First-principles data

[TASK on r²SCAN geometries] crystalline Si3Ge (P-4m2) with 3.8×10²⁰ cm⁻³ of Ga impurities at 1.04% Si-site occupancy, ordered alloy, periodic array of neutral dopants, site beside 2 Si and 2 Ge, at the undoped r2SCAN lattice, site symmetry mm2, no spin-orbit coupling (remark: the same calculation in HSE06 missed its lab check; another form is close in energy, and other methods may prefer it): optical effective mass of the holes = 0.302 m_e, unscreened plasma energy = 1.31 eV
[DFT-r2SCAN] bulk SiGe (F-43m) in which 0.926% of the germanium sites are occupied by aluminum (impurity density 2.2×10²⁰ cm⁻³), chemically ordered alloy, periodic neutral impurities, r2SCAN lattice of the undoped host, spin-orbit coupling neglected (remark: the same calculation in HSE06 missed its lab check): optical effective mass of the holes = 0.292 m_e, unscreened plasma energy = 1.01 eV